Computed values

| crystal | symmetry | system | method | result |
|---|---|---|---|---|
| strontium scandium iron oxide (SrSc2FeO6) | No. 148 | Ru-on-Fe substitution (RuFe), 1 of 4 replaced | HSE | density of electronic states g(E) within roughly 0.4 eV on either side of the Fermi level 0.102 states/eV per atom; degree of spin polarisation around E_F 100 %; total magnetization of the cell 16 μB; maximum local spin moment 3.811 μB |
| Ta3Al | Cmcm | (001) surface, 7.0 Å film | r2SCAN+SOC | workfunction 4.77 eV |